compound & space group & method & mean atomic volume [A^3/atom] \\
\hline
Zn$_{3}$Zr$_{4}$Nb & P4/mmm & DFT (r2SCAN) & 18.9 \\